Calculated properties

- hexagonal TaC (P6$_3$/mmc, hexagonal), (10$\bar{1}$0) facet: GGA-PBEsol surface energy σ 2.73 J m-2 [measured: TaC (phase not stated): mean surface energy = 1.29 J/m² (1373 K)]
- triclinic Rb$_2$GeH$_2$ (P$\bar{1}$, triclinic), (012) facet: r²SCAN surface energy σ 0.14 J m-2
- orthorhombic ZrTi$_3$ (Pmmn, orthorhombic), (012) facet: r²SCAN surface energy σ 1.99 J m-2
- KNbS2 (R3m), (01-12) surface: r²SCAN (remark: may be polar) surface energy σ 0.92 J m-2
- tetragonal TiNb$_2$Cu (P4/nmm, tetragonal), (001) facet: r²SCAN surface energy σ 2.08 J m-2
- MnPdPt2O6 (Cmmm), (001) surface: r2SCAN+U surface energy σ 1.70 J m-2
- cubic Mg$_3$HgTe$_4$ (P$\bar{4}$3m, cubic), (310) facet: r²SCAN surface energy σ 0.43 J m-2
- AuGa (Pnma), (110) surface: r2SCAN+rVV10 surface energy σ 1.11 J m-2
- CsAuSi2Br6 (Pa-3), (100) surface: r²SCAN surface energy σ 0.06 J m-2
- orthorhombic BaOs$_2$Si$_2$ (Fddd, orthorhombic), (110) facet: r²SCAN surface energy σ 1.47 J m-2
- rhombohedral Zn$_3$BeB$_6$O$_{13}$ (R3m, rhombohedral), (11$\bar{2}$0) facet: GGA-PBEsol surface energy σ 1.33 J m-2
- double perovskite Tl$_2$NiMnO$_6$, (010) facet: r2SCAN+U surface energy σ 1.24 J m-2